[r²SCAN] GaN (space group P63mc), Zn on Ga's site at the threading edge (a-type) dislocation, Burgers vector 1/3⟨11-20⟩, line along [0001], glide plane (1-100), core structure: 5/7 ring, one defect per 10.4 Å of line: shortest interatomic distance from Zn in the bulk crystal (charge state -1) = 2.02 angstrom, q_Löwdin(Zn), bulk, defect charge -1 = 1.50 e
[r²SCAN] GaP (space group F-43m), Zn on Ga's site at the Ga core of the 30° Shockley partial, Burgers vector 1/6⟨112⟩, line along ⟨110⟩, glide plane (111), core structure: glide set, with its core atoms paired along the line, one defect per 15.4 Å of line: shortest bond length of Zn at the dislocation core in the +1 charge state = 2.27 angstrom, Loewdin partial charge of the zinc atom at the dislocation core, for overall defect charge +1 = 1.23 e, distance from the dislocation core center to the most stable site, q = +1 = 0.8 angstrom, excess Voronoi volume of its most stable site in the clean dislocation core, for charge state +1 = 1.2 %
[GGA-PBEsol] Au (space group Fm-3m), zinc replacing gold at the 60-degree (1/2)⟨110⟩ dislocation, b = 1/2⟨110⟩, line direction ⟨110⟩, slip plane (111), defect spacing of 8.7 Å along the line: nearest-neighbor distance of Zn in the bulk = 2.84 angstrom, Löwdin partial charge of Zn in bulk material = 0.85 e
[r²SCAN] additional zinc atom in the amorphous Si2N2O matrix, q = +2, average of the lowest-energy sites of the cells (remark: this method missed its lab check; a learned potential made the glass; the guest binds to a flaw of the glass in some cells): nearest-neighbor distance of Zn = 1.91 angstrom